Simulation summary

We ran G0W0@ωB97X-D3(BJ)//ωB97X-D3(BJ) on gaseous ReO3(NH2) (name: amidotrioxorhenium) (remark: not checked against measurements) and found that its binding energy of occupied level 13 (counted from the highest, with levels of like energy grouped) is 29.7 eV.
When gaseous PH2(NEt2) (name: (diethylamino)phosphine) is calculated with binary-encounter-Bethe (BEB) theory on Hartree-Fock orbitals with an ωB97M-V threshold (remark: this method missed its lab check), the peak total electron-impact ionization cross section is 17.6 Å².
We ran r2SCAN+rVV10 on rescaled rev-vdW-DF2 geometries on near-surface N diffusion into the Al-terminated Al3Ti(110) slab (adsorbed nitrogen at 10.0 atoms per nm² (7 per cell), only the most loosely bound atom leaving the adlayer, from its most favorable surface site to its most favorable site at most 2.15 Å below the surface) (remark: not checked against measurements; the layer reconstructs the surface, and other reconstructions may be lower; metastable, as a structure with a displaced host atom lies over 1 eV lower; the highest saddle may be that of a move along the surface; the saddle leads to a state with a displaced host atom; not the effective barrier, as the route passes a lower minimum that would trap the atom) and found that its energy of the saddle point relative to the starting site (without zero-point energy) is 0.32 eV.
We ran LAK on r2SCAN geometries on a Ga atom (bonded to 4 O at 1.83 to 1.93 Å) in amorphous In-Ga-Zn oxide (In:Ga:Zn = 2:3:1) (defect-free, quenched sample 3) (remark: such values missed their lab check; a learned potential made the glass; the sign means little, as η is near 1) and found that its quadrupole coupling C_Q of ⁷¹Ga is 17.5 MHz.
When Sr-Ge co-doped wurtzite GaN with 8.33% Sr and 8.33% Ge on the cation sites (zero stress, one Ga40Sr4Ge4N48 SQS supercell, coherent switching path through the planar layered-hexagonal structure) is calculated with PBEsol (remark: the same calculation in r2SCAN+rVV10 missed its lab check; real films switch at far lower fields), the intrinsic coercive field from the path's steepest slope (forward) is 42.3 MV/cm and the intrinsic coercive field from the path's steepest slope (backward) is 42.6 MV/cm.
When a complex of Au on a lattice site and Se on a lattice site (Au(Si)–Se(Si)) in Si (charge state +1, S = 1, approximately C_3v symmetry) is calculated with HSE06 (remark: the ground state is unsure), the net spin on all the Au atoms is 0.37 electrons, the net spin on all the Se atoms is 0.02 electrons and the net spin on all the Si atoms is 1.61 electrons.
When a C atom (bonded to 3 H and C; one of 5 alike) of intact adsorbed Ta(OEt)5 on hydroxylated α-Al2O3(0001), with 15.3 bridging OH per nm² (coverage 0.73 per nm²) is calculated with r2SCAN ΔSCF on r2SCAN+rVV10 geometries (remark: its lab check passed, but had no case like this), the core-level C 1s binding energy (from the vacuum level of the adsorbate-free surface, calibrated to one measured line) is 289.46 eV.
When an In atom (bonded to 5 O; 2.91 Å from the defect) at an O vacancy holding one H (charge +1; as H on metal; the missing O was bonded to 2 In and 2 Ga; nearest metals Ga at 2.1 Å, In at 2.2 Å, Ga at 2.4 Å, In at 2.9 Å and In at 3.4 Å) in amorphous indium-gallium oxide (1:1 In:Ga) is calculated with r2SCAN (remark: not checked against measurements; a learned potential made the glass; the structure isn't a minimum in HSE06; without the cell's charged background, about 0.2 eV higher per unit of positive charge; with the core hole its sign may differ), the initial-state In 1s binding-energy shift (relative to its element's mean in the defect-free film) is -0.09 eV and the initial-state In 1s binding-energy shift (relative to the same atom without the defect) is 0.01 eV.
We ran PBE0-D3(BJ)//ωB97X-D3(BJ) on the pre-reactive complex in the gas-phase reaction of Al(CH3)2Cl with CH3C(O)OH forming Al(CH3C(O)O)(CH3)2 and HCl (singlet state) (remark: not checked against measurements) and found that its enthalpy at 298 K relative to the separated reactants is -124.3 kJ/mol.
When a single Pt self-adatom on Pt(111) under 3% biaxial tension is calculated with transition-state theory on r2SCAN+rVV10 with PBEsol's prefactor (remark: not checked against measurements; the slab's magnetism may be an artefact), the rate per path of hopping in the easiest direction (25 °C) is 13000 s⁻¹, the rate per path of hopping in the easiest direction (100 °C) is 590000 s⁻¹, the rate per path of hopping in the easiest direction (250 °C) is 4.7e+07 s⁻¹ and the rate per path of hopping in the easiest direction (400 °C) is 5.4e+08 s⁻¹.
We ran RPBE//r2SCAN+rVV10 on the removal of one surface atom as TaO(g) on initially bare cubic TaN(100), after replacing 10.4 N per nm² by 2 O each (0.77 nm² cell) (remark: not checked against measurements; a rebuilt layer, which a real surface needn't reach; an upper bound; r2SCAN+rVV10's magnetism here may be an artefact; the slab may be too thin; the starting surface has a lower form) and found that its removal energy (at the easiest site found, with any ligands taken from the surface) is 6.37 eV.
When the aqueous oxidation of the Ge-Ge bond of GeH-Ge at a corner of a ten-atom cage cut from germanium and capped with H, as on a (111) face (a cluster model of germanium) by HO2⁻ (microsolvated by 3 additional H2O, c(etchant) = 1 mol/L, oxidation in multiple steps) is calculated with ωB97M-V/C-PCM//B3LYP-D4 (remark: this method missed its lab check; the change with temperature is unreliable; ωB97M-V's barriers for Ge and SiGe are far above those from measured etch rates), the log10 of the Eyring rate per bond in s⁻¹ (80 °C, 1 mol/L of etchant) is -4.6.